Calculated properties

Within LAK on r²SCAN geometries, a Ga atom (bonded to 5 O at 1.86 to 1.96 Å) in amorphous InGaZnO4 (quenched sample no. 6, free of defects) (remark: such values missed their lab check; a learned potential made the glass) is found to have a quadrupole coupling C_Q of ⁷¹Ga of 11.2 MHz.